Calculated properties

PBE run on rhombohedral GaIn3Sb4 in R3m, +0.75% [0001] uniaxial strain finished: strain energy = 0.363 meV atom⁻¹, tension-positive uniaxial stress = 0.462 GPa
PET-OMat-S (machine-learned potential) run on orthorhombic vanadium pentoxide in Pmmn, +1% (100) biaxial strain, out-of-plane dimension fixed (remark: doubtful: it relaxed to a cell whose proportions differ from the given one's by over 8%) finished: strain energy = 0.919 meV atom⁻¹, average of the two in-plane principal stresses (tension taken as positive) = 1.024 GPa